{"formula": "Si3Ge5", "sg": "Cm", "xc": "MS2", "remark": "doubtful: it includes the strain energy of another functional's geometry", "mixing energy relative to Si and Ge in the C2/m structure [meV per atom]": 28.61}
{"formula": "MnSiO₄", "sg": "Cmmm, #65", "xc": "PBE", "largest single-site spin moment (m_max) [μB]": 2.286}
{"formula": "Cu₂In₂SSe₃", "sg": "C2, #5", "xc": "PET-MAD-S 1.6 (machine-learned potential)", "Hill shear modulus [GPa]": 21.87, "modulus of elasticity (Hill average) [GPa]": 58.54, "Poisson's ratio (Hill)": 0.339}
{"formula": "half-Heusler TaFeSb", "sg": "F-43m", "xc": "PBEsol", "effective mass of electrons [m₀]": 0.34}
{"formula": "rock salt MgTe", "case": "(001)-oriented surface, film 11.9 angstroms in thickness", "xc": "r2SCAN", "avg. NN distance r_NN [Å]": 2.874, "vertical distance between the film's topmost and bottommost nuclei [Å]": 9.239, "shortest nearest-neighbor distance [Å]": 2.820}
{"formula": "GeSb2Te4", "sg": "R3m", "case": "sheet, 1 layer", "xc": "HSE06", "remark": "doubtful", "valence band maximum below the vacuum level [eV]": 4.73}
{"formula": "Ti3MoRuCo", "sg": "P4mm", "case": "Ta substituting for Ti (next to 4 Mo and 4 Ru), under +0.5% of biaxial strain in the (001) plane, 16.7% Ta", "xc": "WC", "density of electronic states g(E) within roughly 0.4 eV on either side of the Fermi level [states/eV per atom]": 0.747, "spin polarization around the Fermi energy [%]": 0.01, "net μ_spin per cell [μB]": 0.345, "largest single-site spin moment (m_max) [μB]": 0.307}
{"formula": "SnSe₂", "case": "Zr_Sn center in a sheet, sublattice concentration 1/12", "xc": "PBEsol", "conduction band minimum below the vacuum level [eV]": 5.49}
{"formula": "Cu", "case": "(001)-oriented film, around 7 angstroms thick, outermost copper swapped out for ruthenium", "xc": "PBEsol", "density of electronic states g(E) within roughly 0.2 eV on either side of the Fermi level [states/eV per atom]": 1.120}
{"formula": "TiV₄Si₃", "sg": "I4/mcm, #140", "xc": "PET-OMAD-S (machine-learned potential)", "V/N [Å³ per atom]": 13.0}
{"formula": "Nb₂CN", "sg": "P3m1, #156", "case": "(112̄0)-oriented surface, film 6.5 angstroms in thickness", "xc": "PBEsol", "WF [eV]": 3.82}
{"formula": "Hf₂VC₃", "sg": "Immm, #71", "xc": "r2SCAN", "remark": "doubtful: it includes the strain energy of another functional's geometry", "formation enthalpy [eV per atom]": -0.86}